DFT results

At the PBEsol level, Si: the Si(001) surface with 1 Cl, 1 Ge and 3 Si added, structure 9f9862 shows an energy from the start of -2.02 eV.